formula  space group  case  method  result
(11-20) w-boron nitride surface  P63mc  film 12.8 angstroms in thickness  PBE  avg. NN distance r_NN 1.527 Å; film thickness measured between the outermost atomic centers 11.41 Å; closest atom–atom distance 1.417 Å
monoclinic HfTaSe4  C2/m  two-dimensional (2D) nanosheet, 3-layer  LDA  work function φ 5.14 eV